substrate-free TiO2 film (tetragonal rutile, P42/mnm) with (100) orientation and 6 layers of cations, 2×2 cell, with 3 HCl taken up on each face per 54 Å² cell by PBEsol on r2SCAN+rVV10 geometries (remark: not checked against measurements; these methods wrongly put other TiO2 phases below rutile) -> energy relative to the bulk rutile (P42/mnm) phase and free HCl at 0 K 25.0 meV per cation